1. Si6CGe5 [#156], vanadium at the Si position (site 6 of 6), 1 in 18: r2SCAN meta-GGA density of states within about 0.4 eV of the Fermi energy 0.139 states/eV per atom, spin polarisation near the Fermi level 17.92 %, M_tot per cell 1.765 μB, largest atomic spin magnetic moment 1.824 μB